DFT results

The H-Al pair (H_i–Al_Si) in β-silicon nitride (minimum-energy configuration at every charge state) was studied in DD-r2SCAN (remark: the pair may not be bound; not checked against measurements), where its transition level above valence band (0/-2) equals 4.61 eV, its pressure coefficient of the transition level's height above the valence band (0/-2) equals 9 meV/GPa and its pressure coefficient of the transition level's depth below the conduction band (0/-2) equals 5 meV/GPa.